DFT results

With r2SCAN on HSE06 geometries, we obtain for C at the B position neighboring H in an interstitial position in c-BN (charge -1, spin 1/2, about Cs symmetry, nucleus: B with 4 N at 1.49 to 1.59 Å, 2.38 Å from the atom with the most spin) (remark: this charge is never the stable one) a ¹¹B quadrupolar coupling constant CQ of -0.96 MHz and a Voronoi spin population of the atom of 0.003 electrons.